* amorphous Ta2O5 with 4.7 OH per nm², reaction C4H10O3P* + H2 → BuPO3H2 + H* at a full inhibitor layer of butylphosphonic acid (bound by BuPO3H2 + OH* → PC4H10O3* + H2O; 4.7 per nm²), 1.27 nm² cell, gas at 10 Pa: transition-state theory on rev-vdW-DF2//r²SCAN+rVV10 (remark: r2SCAN+rVV10 missed its lab check on layers' densities and losses; one patch of a glass that a learned potential made; the reference surface relaxed to a lower form; the slab has a lower form) Arrhenius activation energy referenced to the adsorbed state at 250 °C 0.81 eV, log10 of the first-order rate constant for reaction of the adsorbed species, in s⁻¹, at 250 °C 3.5, activation energy from the local Arrhenius slope for gaseous product desorption at 250 °C 1.77 eV, log10 of the desorption rate constant of the gaseous product in s⁻¹ at 250 °C 4.4, log10 of the fraction of impinging molecules that react at 250 °C -18.2
* bare TiN(100), reaction Ru(tmm)(CO)3 → Ru(tmm)(CO)2* + CO* (Ru(tmm)(CO)3 = tricarbonyl(trimethylenemethane)ruthenium) at a full inhibitor layer of benzotriazole (bound by benzotriazole → C6H4N3* + ½ H2; 5.0 per nm²), 1.78 nm² cell, gas at 10 Pa: transition-state theory on optB88-vdW//r²SCAN+rVV10 (remark: not checked against measurements; a surface atom is drawn up, over an unknown barrier; from a constrained structure, not a true saddle; its electronic state is in doubt; with estimated vibrations) Arrhenius activation energy referenced to the adsorbed state at 250 °C 6.11 eV, log10 of the first-order rate constant for reaction of the adsorbed species, in s⁻¹, at 250 °C -47.6, log10 of the fraction of impinging molecules that react at 250 °C -61.4
* amorphous Si₃N₄, surface groups: 4.3 NH₂/nm² + 4.3 NH/nm², reaction CHO2* + H2 → HCOOH + H* at a full inhibitor layer of HCOOH (bound by HCOOH + NH2* → CHO2* + NH3; 4.3 per nm²), supercell area 1.16 nm², p_gas = 10 Pa: transition-state theory on rev-vdW-DF2//r²SCAN+rVV10 (remark: r2SCAN+rVV10 missed its lab check on layers' densities and losses; its edge-sharing tetrahedra may be unusually reactive; one patch of a glass that a learned potential made; the slab has a lower form) Arrhenius activation energy referenced to the adsorbed state at 250 °C 1.93 eV, log10 of the first-order rate constant for reaction of the adsorbed species, in s⁻¹, at 250 °C -8.1, base-10 logarithm of the reverse rate coefficient in s⁻¹ at 250 °C 3.5, log10 of the fraction of impinging molecules that react at 250 °C -21.1
* clean copper (111) surface, reaction Ru(EtCp)2 → C14H17Ru* + H* (by C-H scission; Ru(EtCp)2 = bis(ethylcyclopentadienyl)ruthenium) at a full inhibitor layer of methanethiol (bound by MeSH → CH3S* + ½ H2; 6.1 per nm²), less one molecule per cell,, supercell area 1.48 nm², p_gas = 10 Pa: transition-state theory on rev-vdW-DF2//r²SCAN+rVV10 (remark: not checked against measurements; an unconfirmed saddle; the inhibitors move aside, over an unknown barrier; with estimated vibrations) Arrhenius activation energy referenced to the adsorbed state at 250 °C 1.75 eV, log10 of the first-order rate constant for reaction of the adsorbed species, in s⁻¹, at 250 °C -3.0, base-10 logarithm of the reverse rate coefficient in s⁻¹ at 250 °C 7.0, log10 of the fraction of impinging molecules that react at 250 °C -15.3
* bare Ru(0001), reaction C6H17N2Si* + H2O → SiMe2(NMe2)2 + OH* at a full inhibitor layer of bis(dimethylamino)dimethylsilane (bound by SiMe2(NMe2)2 → SiC6H17N2* + ½ H2; 1.9 per nm²), 1.57 nm² cell, gas at 10 Pa: transition-state theory on optB88-vdW//r²SCAN+rVV10 (remark: r2SCAN+rVV10 missed its lab check on layers' densities and losses; the reference surface relaxed to a lower form) Arrhenius activation energy referenced to the adsorbed state at 250 °C 0.72 eV, log10 of the first-order rate constant for reaction of the adsorbed species, in s⁻¹, at 250 °C 4.6, base-10 logarithm of the reverse rate coefficient in s⁻¹ at 250 °C 5.4, activation energy from the local Arrhenius slope for gaseous product desorption at 250 °C 0.83 eV, log10 of the desorption rate constant of the gaseous product in s⁻¹ at 250 °C 11.9, log10 of the fraction of impinging molecules that react at 250 °C -7.5
* OH-terminated amorphous SiO₂ (4.1 OH nm⁻²), reaction [C4H7O2]* + Mo(CO)6 → [C4H7O2]Mo(CO)5* + CO at a full inhibitor layer of butanoic acid (bound by nPrCOOH + OH* → C4H7O2* + H2O; 3.4 per nm²), supercell area 1.45 nm², p_gas = 10 Pa: transition-state theory on HSE06-D3(BJ)//r²SCAN+rVV10 (remark: not checked against measurements; an unconfirmed saddle; one patch of a glass that a learned potential made; the slab has a lower form; with estimated vibrations) Arrhenius activation energy referenced to the adsorbed state at 250 °C 1.02 eV, log10 of the first-order rate constant for reaction of the adsorbed species, in s⁻¹, at 250 °C 2.9, base-10 logarithm of the reverse rate coefficient in s⁻¹ at 250 °C 10.5, log10 of the fraction of impinging molecules that react at 250 °C -9.0
* hydroxylated m-ZrO₂(1̄11) slab carrying 4.5 bridging OH per nm², reaction O-H* + Hf(NMe2)4 → O-Hf(NMe2)3* + HNMe2 (Hf(NMe2)4 = tetrakis(dimethylamido)hafnium) at a full inhibitor layer of trimethoxy(propyl)silane (bound by Si(nPr)(OMe)3 + H* → SiC5H13O2* + CH4O; 2.3 per nm²), supercell area 1.33 nm², p_gas = 10 Pa: transition-state theory on ωB97M-V//r²SCAN+rVV10 (remark: not checked against measurements; from a constrained structure, not a true saddle; with estimated vibrations) Arrhenius activation energy referenced to the adsorbed state at 250 °C 3.67 eV, log10 of the first-order rate constant for reaction of the adsorbed species, in s⁻¹, at 250 °C -28.3, log10 of the fraction of impinging molecules that react at 250 °C -41.3
* amorphous HfO2 with 6.7 F per nm², reaction MoF6 → MoF5* + F* (with one of the surface's O pulled off it and onto the Mo in the product's settled form), 1.19 nm² cell, gas at 10 Pa: transition-state theory on rev-vdW-DF2//r²SCAN+rVV10 (remark: this method missed its lab check on sticking probabilities; includes a rearrangement of the surface; one patch of a glass that a learned potential made; the slab has a lower form) Arrhenius activation energy referenced to the adsorbed state at 250 °C 0.05 eV, log10 of the first-order rate constant for reaction of the adsorbed species, in s⁻¹, at 250 °C 12.7, base-10 logarithm of the per-site forward rate in s⁻¹ at 250 °C, assuming no reverse reaction 4.2
* clean tungsten (110) surface, reaction HfCl4 → HfCl3* + Cl* at a full inhibitor layer of diethyl disulfide (bound by Et2S2 → 2 C2H5S*; 2.7 per nm²), less one molecule per cell,, supercell area 1.48 nm², p_gas = 10 Pa: transition-state theory on rev-vdW-DF2//r²SCAN+rVV10 (remark: not checked against measurements; from a constrained structure, not a true saddle; the inhibitors move aside, over an unknown barrier; the rate leaves out the wait in a deeper state, so may be far too fast; the top may be a constrained point on the way into the layer; with estimated vibrations) Arrhenius activation energy referenced to the adsorbed state at 250 °C 0.07 eV, log10 of the first-order rate constant for reaction of the adsorbed species, in s⁻¹, at 250 °C 11.4, base-10 logarithm of the reverse rate coefficient in s⁻¹ at 250 °C -3.5, log10 of the fraction of impinging molecules that react at 250 °C -1.3
* OH-terminated amorphous Al₂O₃ (7.2 OH nm⁻²), reaction O-H* + AlMe3 → O-AlMe2* + CH4 (AlMe3 = trimethylaluminium) at a full inhibitor layer of acetic acid (bound by AcOH + OH* → C2H3O2* + H2O; 5.4 per nm²), supercell area 1.11 nm², p_gas = 10 Pa: transition-state theory on ωB97M-V//r²SCAN+rVV10 (remark: not checked against measurements; from a constrained structure, not a true saddle; one patch of a glass that a learned potential made; the reference layer relaxed to a lower form; the slab has a lower form; with estimated vibrations) Arrhenius activation energy referenced to the adsorbed state at 250 °C 1.24 eV, log10 of the first-order rate constant for reaction of the adsorbed species, in s⁻¹, at 250 °C 1.1, base-10 logarithm of the reverse rate coefficient in s⁻¹ at 250 °C 7.0, log10 of the fraction of impinging molecules that react at 250 °C -5.1
* clean silicon (100) surface with p(2×2) ordering of buckled dimers, reaction GeCl4 → GeCl3* + Cl*, supercell area 1.18 nm², p_gas = 10 Pa: transition-state theory on optB88-vdW//r²SCAN+rVV10 (remark: r2SCAN+rVV10 missed its lab check on sticking probabilities; a lower path may exist; a lower, reacted state exists) Arrhenius activation energy referenced to the adsorbed state at 250 °C 0.10 eV, log10 of the first-order rate constant for reaction of the adsorbed species, in s⁻¹, at 250 °C 11.3, base-10 logarithm of the reverse rate coefficient in s⁻¹ at 250 °C -14.2, log10 of the fraction of impinging molecules that react at 250 °C -0.2
* clean molybdenum (110) surface, reaction [C6H5N]H* + MoOF4 → [C6H5N]MoOF3* + HF at a full inhibitor layer of aniline (bound by aniline → C6H6N* + ½ H2; 2.6 per nm²), supercell area 1.54 nm², p_gas = 10 Pa: transition-state theory on r²SCAN+rVV10 (remark: not checked against measurements; each molecule is taken to wait as the bound ion; the adsorbed precursor is ionized, so this holds only at about one per cell; with estimated vibrations) Arrhenius activation energy referenced to the adsorbed state at 400 °C 1.86 eV, log10 of the first-order pre-exponential factor for reaction of the adsorbed species in s⁻¹ at 400 °C 12.0, log10 of the first-order rate constant for reaction of the adsorbed species, in s⁻¹, at 400 °C -1.9